First-principles data

Formula & Space group & Case & Method & Mean κ$_{lat}$ at T = 150 K obtained by solving the phonon Boltzmann equation with r2SCAN force constants [W/m-K] & Smallest principal value of the lattice thermal conductivity tensor at 150 K from the Boltzmann transport equation with r²SCAN [W/m-K] & Lattice thermal conductivity anisotropy ratio κ$_{max}$/κ$_{min}$ at 150 K (BTE, r2SCAN) & Average phonon broadening relative to mode frequency at 150 K from the BTE with the r2SCAN functional [%] & Relative coherence contribution to the lattice thermal conductivity at 150 K (BTE, r2SCAN) [%] \\
\hline
LiAg$_{3}$Si$_{2}$O$_{6}$ & Pca2$_{1}$, #29 & temperature: 150 & Boltzmann equation in r2SCAN+rVV10 & 1.55 & 1.37 & 1.28 & 2.36 & 21.63 \\